YFePt6 [P4/mmm, #123]
functional: DFT (r2SCAN)
shear modulus: 79.3 GPa
Young's modulus: 211 GPa
Poisson ratio: 0.33
density: 17.1 g/cm³
hydrostatic bulk modulus: 211 GPa
universal anisotropy index: 0.49